vdW-DF3-opt1 gives the (11-20) facet of Sr2BiI in R-3m, no. 166 (9.7 Å thick) (remark: doubtful: it includes the strain energy of another functional's geometry) a surface energy σ of 0.60 J/m2. vdW-DF2 gives a (110)-oriented slab of CaYIr (thickness ≈ 7 Å, Mg substituted for the outermost Ca) a density of states N(E) averaged over approximately EF ± 0.2 eV of 0.494 states/eV per atom. r2SCAN+D3(BJ)-ATM gives PtCuAl4 in C2/m, no. 12 a calculated band gap Eg of 0.00 eV. OFR2 gives a neutral La-on-Au antisite in LaAuGa2 in R-3m, no. 166 (pure-element reservoirs, 32-atom supercell) (remark: doubtful: it includes the strain energy of another functional's geometry) a ΔEf of 1.37 eV. WC gives the (010) facet of ordered Sn0.4Si0.2Ge0.4 in C2/m, no. 12 (3.8 Å thick) (remark: doubtful) a density of states N(E) averaged over approximately EF ± 0.2 eV of 0.581 states/eV per atom. DFT (r2SCAN) gives the (11-20) surface of PdAg5Sn2 in P3m1 (7.7 Å film) a surface energy σ of 0.65 J/m2. DFT-PBEsol predicts that the (10-10) facet of hexagonal CdTe (4.0 Å thick) has a surface energy σ of 0.23 J/m2. DFT (r2SCAN) gives the (100) surface of Hg3STe2 in Imm2 (11.2 Å film) a surface energy σ of 0.15 J/m2. hybrid DFT (HSE06) predicts that ordered Hf0.5Ti1.5Pd in P4mm, no. 99 has a density of states N(E) averaged over approximately EF ± 0.4 eV of 0.529 states/eV per atom. DFT-PBEsol gives the (100) facet of Au9Sn in C2/m, no. 12 (4.7 Å thick) a work function Φ of 5.44 eV. DFT (LDA) gives the (100) facet of Ti4Co in I4/m, no. 87 (14.0 Å thick) a density of states N(E) averaged over approximately EF ± 0.2 eV of 1.353 states/eV per atom. SOGGA predicts that Bi substituting for Sn in SnAl4O7 in Pmn21 (1 in 4) (remark: doubtful: differences from other cells or methods may come from unequal k-meshes, smearings or other settings) has a largest on-site spin moment of 0.404 μ_B. DFT (r2SCAN) predicts that the (110) facet of ScPd5Zn4 in P4/mmm, no. 123 (9.0 Å thick) has a density of states N(E) averaged over approximately EF ± 0.2 eV of 0.322 states/eV per atom. DFT (r2SCAN) predicts that Mg2Pd3Sn3 in P63/mcm, no. 193 has a lattice constant a of 7.938 Å and a lattice constant c of 5.758 Å. hybrid DFT (HSE06) gives Te on the P site in TaCo2P2 in P-3m1, no. 164 (1 out of 12) a density of states N(E) averaged over approximately EF ± 0.4 eV of 0.374 states/eV per atom. r2SCAN+D3(BJ)-ATM gives Bi on the Ge site in Cu2GeS3 in Imm2, no. 44 (1 out of 5) a density of states N(E) averaged over approximately EF ± 0.4 eV of 0.298 states/eV per atom.